{"compound": "substitutional nitrogen (N_O) near the interface in an amorphous HfO₂-on-SiO₂ stack, both layers amorphous", "system": "1.3 Å from interface 1 in a-HfO₂, coordinated by 3 Hf", "method": "DFT-r2SCAN", "remark": "one site in one model; a metastable level in HSE06; a nearby site is lower; a lower state of another sort isn't counted; includes a wider rearrangement of the stack; not converged with the cell's size; an unsure charge correction; the same calculation in HSE06 missed its lab check", "thermodynamic charge-state transition energy (+5/+4) measured from the valence band top of amorphous HfO₂ [eV]": 1.24, "thermodynamic charge-state transition energy (+4/+3) measured from the valence band top of amorphous HfO₂ [eV]": 0.73}
{"compound": "oxygen interstitial close to the amorphous HfO₂/amorphous Al₂O₃ interface", "system": "3.1 Å from interface 1 in a-HfO₂, coordinated by 2 Hf and 1 O in the +2 charge state and by 3 Hf in the -2 charge state", "method": "DFT-HSE06", "remark": "one site in one model; a metastable level; the glass itself may hold the carrier; includes a wider rearrangement of the stack; the defect moves or rebonds away from this site; not converged with the cell's size; this method missed its lab check", "thermodynamic charge-state transition energy (+1/0) measured from the valence band top of amorphous HfO₂ [eV]": 0.55, "Ec − E(+1/0), amorphous HfO₂ [eV]": 5.00, "thermodynamic charge-state transition energy (+1/0) measured from the valence band top of amorphous Al₂O₃ [eV]": 0.72, "Ec − E(+1/0), amorphous Al₂O₃ [eV]": 4.72}